According to harmonic transition-state theory on RPBE//rev-vdW-DF2, the reaction AlH3(N(CH3)3)* → AlH3* + N(CH3)3* on Ru(0001) precovered with 13.8 Al per nm² (1.02 nm² cell) (remark: an adsorbed state may be short-lived; the surface itself rearranges; no saddle, as the path falls straight to the products; may be too fast, as any rise to the separated fragments isn't counted) has a log10 of the forward rate constant in s⁻¹ (200 °C) of 10.5, a log10 of the forward rate constant in s⁻¹ (300 °C) of 10.8 and a log10 of the forward rate constant in s⁻¹ (400 °C) of 11.0.
At the harmonic transition-state theory on optB88-vdW//rev-vdW-DF2 level, H2_ads → 2 H_ads on Ir(111) (CH precoverage = 7.8 nm⁻²) (supercell area of 1.03 nm²) (remark: the same calculation in rev-vdW-DF2 missed its lab check on clean surfaces' barriers; a stray imaginary mode, so a lower structure may lie near; the saddle is mainly another motion than the bond's breaking) shows a log10 of the forward rate constant in s⁻¹ (200 °C) of 8.2, a log10 of the forward rate constant in s⁻¹ (300 °C) of 8.8, a log10 of the forward rate constant in s⁻¹ (400 °C) of 9.2, a log10 of the backward rate constant in s⁻¹ (300 °C, per site at unit coverages) of 7.6 and a log10 of the reaction probability per collision from the gas (300 °C, if the layer doesn't block it) of -2.4.
At the harmonic transition-state theory on RPBE//rev-vdW-DF2 level, the reaction MoO2(CH3C(O)CHC(CH2)O)(acac)* → MoO2(acac)* + CH3C(O)CHC(CH2)O* on Mo(321) (acac: acetylacetonate) (remark: the barrier may be far too high, as the path may not begin at the reactant's lowest pose; an earlier saddle may be higher) shows a log10 of the forward rate constant in s⁻¹ (200 °C) of 5.9, a log10 of the forward rate constant in s⁻¹ (300 °C) of 7.3, a log10 of the forward rate constant in s⁻¹ (400 °C) of 8.2 and a log10 of the backward rate constant in s⁻¹ (300 °C, per site at unit coverages) of -4.2.
According to harmonic transition-state theory on r²SCAN+rVV10//rev-vdW-DF2, cyclo[CCH(O)CH2CH2CCHCH2CH2]* → cyclo[CCH(O)CH2CH2CCHCH2CH]* + H* on Rh(111) (remark: the same calculation in rev-vdW-DF2 missed its lab check on barriers; the slab's lower magnetic state isn't used) has a log10 of the forward rate constant in s⁻¹ (200 °C) of 11.1, a log10 of the forward rate constant in s⁻¹ (300 °C) of 11.5, a log10 of the forward rate constant in s⁻¹ (400 °C) of 11.8 and a log10 of the backward rate constant in s⁻¹ (300 °C, per site at unit coverages) of 6.7.
At the harmonic transition-state theory on optB88-vdW//rev-vdW-DF2 level, the reaction CH3CH* → CH2CH* + H* on Al/Rh-terminated RhAl(110) (remark: the same calculation in rev-vdW-DF2 missed its lab check on barriers) shows a log10 of the forward rate constant in s⁻¹ (200 °C) of 7.7, a log10 of the forward rate constant in s⁻¹ (300 °C) of 8.5, a log10 of the forward rate constant in s⁻¹ (400 °C) of 9.1 and a log10 of the backward rate constant in s⁻¹ (300 °C, per site at unit coverages) of 5.6.
According to harmonic transition-state theory on rev-vdW-DF2, dissociation of adsorbed AlCl3I into adsorbed AlCl2I and an adsorbed Cl atom on Al-terminated γ-TiAl(110) (remark: this method missed its lab check on barriers; only an estimate, as no saddle converged) has a log10 of the forward rate constant in s⁻¹ (200 °C) of 5.6, a log10 of the forward rate constant in s⁻¹ (300 °C) of 6.8, a log10 of the forward rate constant in s⁻¹ (400 °C) of 7.6 and a log10 of the backward rate constant in s⁻¹ (300 °C, per site at unit coverages) of 2.3.
At the harmonic transition-state theory on r²SCAN+rVV10//rev-vdW-DF2 level, the dissociation step SiClCH3(a) → CH3(a) + SiCl(a) on the Si-terminated (10-11) slab of hexagonal MoSi2 (remark: the same calculation in rev-vdW-DF2 missed its lab check on barriers) shows a log10 of the forward rate constant in s⁻¹ (200 °C) of 0.4, a log10 of the forward rate constant in s⁻¹ (300 °C) of 2.5, a log10 of the forward rate constant in s⁻¹ (400 °C) of 4.0 and a log10 of the backward rate constant in s⁻¹ (300 °C, per site at unit coverages) of 0.2.
According to harmonic transition-state theory on rev-vdW-DF2, the reaction Ru(CH2C(CH)CH2)* → Ru* + CH2C(CH)CH2* on Ru/Si-terminated CsCl-type RuSi(110) (remark: this method missed its lab check on barriers) has a log10 of the forward rate constant in s⁻¹ (200 °C) of -3.3, a log10 of the forward rate constant in s⁻¹ (300 °C) of -0.5, a log10 of the forward rate constant in s⁻¹ (400 °C) of 1.5 and a log10 of the backward rate constant in s⁻¹ (300 °C, per site at unit coverages) of 9.8.
At the harmonic transition-state theory on rev-vdW-DF2 level, the elementary step *Si2H6 → *SiH3SiH2 + *H on the Si/Ti-terminated (131) facet of TiSi2 (C54 structure, a < b < c) (remark: this method missed its lab check on barriers) shows a log10 of the forward rate constant in s⁻¹ (200 °C) of 13.0, a log10 of the forward rate constant in s⁻¹ (300 °C) of 13.0, a log10 of the forward rate constant in s⁻¹ (400 °C) of 13.0 and a log10 of the reaction probability per collision from the gas (300 °C) of 0.0.
At the harmonic transition-state theory on r²SCAN+rVV10//rev-vdW-DF2 level, the reaction Ni(CH3CH(CH2)NC(CH3)NCH(CH3)CH3)* → Ni* + CH3CH(CH2)NC(CH3)NCH(CH3)CH3* on Al/Ni-terminated NiAl(110) (remark: the same calculation in rev-vdW-DF2 missed its lab check on barriers; the saddle has no imaginary mode on a rigid slab) shows a log10 of the forward rate constant in s⁻¹ (200 °C) of 6.3, a log10 of the forward rate constant in s⁻¹ (300 °C) of 7.4, a log10 of the forward rate constant in s⁻¹ (400 °C) of 8.1 and a log10 of the backward rate constant in s⁻¹ (300 °C, per site at unit coverages) of 10.2.
At the harmonic transition-state theory on RPBE//rev-vdW-DF2 level, CH3NH(a) → CH3(a) + NH(a) on the tungsten (110) surface shows a log10 of the forward rate constant in s⁻¹ (200 °C) of -0.2, a log10 of the forward rate constant in s⁻¹ (300 °C) of 2.2, a log10 of the forward rate constant in s⁻¹ (400 °C) of 3.9 and a log10 of the backward rate constant in s⁻¹ (300 °C, per site at unit coverages) of -9.4.